Simulation summary

formula  symmetry  system  functional  remark  dislocation binding energy for a Fermi level 0.74 eV above the valence band maximum, positive if attractive [eV]  dislocation binding energy for a Fermi level 2.27 eV above the valence band maximum, positive if attractive [eV]
SiC  No. 186  Cr replacing Si at the C-core Frank partial of vacancy type, 4H polytype, b = 1/4[0001], ξ along ⟨11-20⟩, faulted (0001) plane, lowest-energy core among those searched, 12.3 Å line length per defect  HSE06 on r2SCAN geometries  the same calculation in r2SCAN missed its lab check in Si  1.54  2.11